First-principles data

## Ni3Sn2 [R-3m]
SevenNet-l3i5 (machine-learned potential) results
G_VRH: 38.32 GPa
isotropic Young's modulus in the Voigt–Reuss–Hill (VRH) scheme: 103.7 GPa
elastic stiffness c11: 178.7 GPa
elastic stiffness c12: 106.7 GPa
elastic stiffness c13: 77.49 GPa
elastic stiffness c33: 176.2 GPa

## Mo5S7SeTe2, sheet
DFT-PBEsol results
remark: doubtful
ionization potential (IP): 5.45 eV

## CaZrIr4Si4 [P4/mmm, No. 123]
BEEF-vdW results
N(E) within ~0.4 eV of E_F: 0.310 states/eV per atom

## Ca2PtAs2(110) surface [C2/m, No. 12], 7.9 Å thick film
hybrid DFT (HSE06) results
remark: doubtful: it includes the strain energy of another functional's geometry
surface energy γ: 0.98 J m-2

## Rb2SrCaAs2 [P-4m2, No. 115]
hybrid DFT (HSE06) results
calculated largest eigenvalue gap in the neighborhood of the Fermi level: 1.730 eV
calculated gap between the highest occupied and lowest unoccupied levels: 1.730 eV

## TiO2(001) surface [Pnma, No. 62], 13.6 Å thick film
HSEsol results
calculated E_gap: 4.07 eV
measured: bulk TiO2 (phase not stated): band gap = 3.03 eV (300 K)

## YbOBr [P4/nmm, No. 129], nanosheet, 3 monolayers
sX-LDA results
remark: 4f levels left out
calculated direct gap E_g,dir: 5.428 eV

## Sc4Zr2Al2SiC [I4/mmm, No. 139]
DFT (r2SCAN) results
theoretical density: 3.609 g/cm³
mean distance to the closest neighbouring atom: 2.468 Å
a: 6.636 Å
length of lattice vector c: 9.536 Å
average distance between C and its 6 nearest neighbours: 2.224 Å
average distance between Si and its 6 nearest neighbours: 2.493 Å

## Ir2Pt [Cmcm, No. 63], substitutional zinc on the platinum site (Zn_{Pt}), substituted fraction x = 1/12
r2SCAN+rVV10 results
N(E) within ~0.4 eV of E_F: 1.066 states/eV per atom

## MgCo4Ge6 [I-42m], (001) surface, 12.9 Å film
DFT (r2SCAN) results
N(E) within ~0.2 eV of E_F: 0.363 states/eV per atom

## NbNi7 [P-6m2, No. 187], substitutional aluminum on the nickel site (Al_{Ni}) (site 3 of 3), substituted fraction x = 1/21
MACE-MPA-0 (machine-learned potential) results
substitutional energy: -0.97 eV

## Li2CoGeS4 [Pc, No. 7], substitutional iron on the cobalt site (Fe_{Co}), substituted fraction x = 1/4
r2SCAN+rVV10 results
cell spin magnetic moment: 13 μB
maximum spin magnetic moment on a single atom: 3.391 μB